Simulation summary

1. PtCuAl6 [P4/mmm, #123]: r2SCAN density of states within about 0.2 eV of the Fermi energy 0.374 states/eV per atom
2. PtAl3 [R-3m, #166]: HSE12s density of states within about 0.2 eV of the Fermi energy 0.200 states/eV per atom, average Fermi velocity 8.262 10⁵ m/s
3. Ti2Ta2Ru [I4/mmm, #139], in the Ti2Mo2Ru lattice: SCAN density of states within about 0.2 eV of the Fermi energy 1.011 states/eV per atom
4. CdLa2N2 [I4/mmm, #139]: SOGGA density of states within about 0.2 eV of the Fermi energy 0.276 states/eV per atom
5. Ga2N [I41/amd]: r2SCAN density of states within about 0.2 eV of the Fermi energy 0.510 states/eV per atom
6. Y3Al [Pm-3m, #221]: OFR2 density of states within about 0.2 eV of the Fermi energy 1.206 states/eV per atom, average Fermi velocity 2.998 10⁵ m/s
7. Ag5Sn [C2], -1% biaxial strain in the (100) plane: HSE06 (remark: doubtful: this method may have relaxed the cell to another structure than the given one) density of states within about 0.2 eV of the Fermi energy 0.222 states/eV per atom, energy relative to the unstrained structure 1.118 meV/atom, average in-plane normal stress (+ tensile, − compressive) -1.101 GPa
8. ScNi2B2 [C2/c, #15], in the YNi2B2 lattice: PBEsol density of states within about 0.2 eV of the Fermi energy 0.502 states/eV per atom
9. MoTaC2 [P63/mmc]: SCAN density of states within about 0.2 eV of the Fermi energy 0.429 states/eV per atom
10. WCo3Si4 [R3, #146]: r2SCAN density of states within about 0.2 eV of the Fermi energy 0.708 states/eV per atom
11. Co2HfGa [P4/mmm, #123]: HSE06 density of states within about 0.2 eV of the Fermi energy 0.323 states/eV per atom, average Fermi velocity 5.027 10⁵ m/s
12. ZnO [P42/mmc, #131]: MS-B86bl density of states within about 0.2 eV of the Fermi energy 0.050 states/eV per atom